DFT results

compound	space group	method	result
Cr6SrS8	No. 148	r2SCAN meta-GGA	shear modulus 33.0 GPa; Young's modulus 83.0 GPa; Poisson ratio 0.26; density 3.85 g/cm³; hydrostatic bulk modulus 54.9 GPa; universal anisotropy index 0.51
NiCoY2	No. 11	r2SCAN meta-GGA	elastic constant (C44) 35.2 GPa; elastic constant (C55) 28.6 GPa; elastic constant (C66) 27.3 GPa; elastic constant (C15) -13.1 GPa; elastic constant (C25) 0.2 GPa; elastic constant (C35) 8.9 GPa
Ga2Ni2Y	No. 139	r2SCAN meta-GGA	nearest neighbours (Ni–Ni) 2.30 Å; nearest neighbours (Ni–Ga) 2.40 Å; nearest neighbours (Y–Ni) 3.07 Å
Co3Ni4	I4/mmm	r2SCAN meta-GGA	states at the Fermi level 0.88 per eV per atom
Ti2O3	No. 71	r2SCAN+U	elastic constant (C44) 41.7 GPa; elastic constant (C55) 141 GPa; elastic constant (C66) 88.5 GPa
BaGeMoO5	No. 15	r2SCAN+U	distance to the next valence band of its spin 0.00 eV
YbPd2Sn	Fm-3m	r2SCAN meta-GGA	hydrostatic bulk modulus 111 GPa
LuTeCl	Pmmn	r2SCAN+rVV10	field gradient Vzz (Lu) -6.67 ×10²¹ V/m²; field gradient's asymmetry (Lu) 0.94; quadrupole coupling size (Lu) 563 MHz; highest NQR line (Lu) 109 MHz; field gradient Vzz (Te) 6.25 ×10²¹ V/m²; field gradient's asymmetry (Te) 0.17
OsPr2NaO6	No. 14	r2SCAN shifted to the HSE06 gap	refractive index at 589 nm (at 3° from c) 2.17; refractive index at 589 nm (nearly perpendicular to the bc plane) 2.22; refractive index at 589 nm (along b) 2.28
SrCoZnGe2	I-4m2	r2SCAN meta-GGA	largest spin moment within a sphere 1.73 μB
ZnSbF7	No. 74	r2SCAN meta-GGA	elastic constant (C11) 81.8 GPa; elastic constant (C12) 24.9 GPa; elastic constant (C13) 10.0 GPa; elastic constant (C22) 58.9 GPa; elastic constant (C23) 13.5 GPa; elastic constant (C33) 8.4 GPa
Ba4U3O10	C2	r2SCAN+U	electron density of states mass 1.7 m_e; effective density of conduction states at 300 K 5.6e+19 per cm³; distance to the next conduction band of its spin 0.04 eV; distance to the conduction bottom of the other spin 0.16 eV; hole mass 2.4 m_e; hole density of states mass 1.6 m_e